PBEsol predicts that the band of the Si-O stretch of OH bonded to Si (mixed with the motion of the slab's own bonds; 2 modes per cell) at the reacting site after the step O-H* + Si(nPr)Cl3 → O-Si(nPr)Cl2* + HCl on SiO₂(101) (α-cristobalite, 4.9 single silanols/nm²) (simulation cell of 1.6 nm²) (remark: not checked against measurements; the product may have lower forms; rough, from few k-points) has an IR intensity per cell summed over both in-plane directions of 110 km/mol.